First-principles data

Crystal & Symmetry & System & Theory & Remark & Axial ⁴⁷Ti hyperfine coupling b (A∥ = a + 2b) [MHz] \\
\hline
bixbyite In2O3 & Ia-3 & Ti on In's site next to interstitial O, charge 0, spin 1/2, on the In site with 6 O at a mean 2.19 Å, about C1 symmetry, nucleus: Ti with 7 O at 1.85 to 2.23 Å, part of the defect, 1.85 Å from the atom with the most spin & r2SCAN on HSE06 geometries & transition-metal guests' couplings missed their lab check; this charge is never the stable one; the orbital term is left out, and may be large; in a test radical the isotropic part was over 25% off the all-electron value & -0.08 \\
rutile TiO₂ & - & H interstitial, charge 0, spin 1/2, about C1 symmetry, nucleus: Ti with 6 O at 1.97 to 2.12 Å, with the most spin & hybrid DFT (HSE06) & hardly checked against measurements for such a metal; the orbital term is left out, and may be large & 14.0 \\
monoclinic ZrO₂ & P2₁/c, monoclinic & Ti substituting for Zr, charge +1, spin 1/2, about C1 symmetry, nucleus: Ti with 7 O at 1.86 to 2.29 Å, part of the defect, 2.07 Å from the atom with the most spin & DD-PBE0 on HSE06 geometries & transition-metal guests' couplings missed their lab check; a lower, rearranged state exists; the orbital term is left out, and may be large & -0.25 \\
β-Si₃N₄ & P6₃/m, hexagonal & Ti substituting for Si adjacent to a N-site vacancy, charge -2, spin 1/2, on the N site with 3 Si at a mean 1.74 Å, about Cs symmetry, nucleus: Ti with 3 N at 2.00 to 2.02 Å, part of the defect and with the most spin & r2SCAN on HSE06 geometries & transition-metal guests' couplings missed their lab check; the orbital term is left out, and may be large; in a test radical the isotropic part was over 25% off the all-electron value & -9.74 \\